rev-vdW-DF2 predicts that the reaction MoO2F2* → MoO2F* + F* on Mo(110) precovered with 10.7 O per nm² (1.12 nm² cell) (remark: the layer has a lower arrangement that the search missed; the layer rearranges into a higher form than its reference, and a lower one may exist) has a breaking Mo-F bond distance at the TS of 2.00 Å, a TS imaginary mode frequency with a frozen slab (absolute value) of 103 cm⁻¹, a total net Bader charge of the adsorbed species in the TS geometry of -1.61 e and a ZPE correction to E_a,fwd of -0.01 eV.